Computed values

Q: What does PET-OMat-S (machine-learned potential) give for tetragonal Pd4Ag3 (I4/mmm)?
A: The E_form is 0.0 eV per atom.

Q: What does DFT-LDA give for a neutral missing Cs atom in rhombohedral CsCrTe2 (R3m) (28-atom cell) (remark: doubtful: the moment doesn't fit the electron count, so bands are partly filled on this k-mesh)?
A: The total spin magnetic moment of the cell is 20.44 μ_B and the maximum site-projected spin moment is 3.413 μ_B.

Q: What does DFT-LDA give for the (11-20) surface of Ag4Al3 (R-3m) (4.3 Å film)?
A: The WF is 4.4 eV.

Task: estimate the MACE-MPA-0 (machine-learned potential) result for a (100)-oriented surface of tetragonal Sc4Ge2O (I4/mmm) (4.1 Å film).
Answer: surface energy γ 1.0 J m-2